Calculated properties

DFT-r2SCAN gives Pb₂Ge₃C [Cm] (at 2 GPa) (remark: without LO-TO splitting) a top optical phonon of 621 cm⁻¹.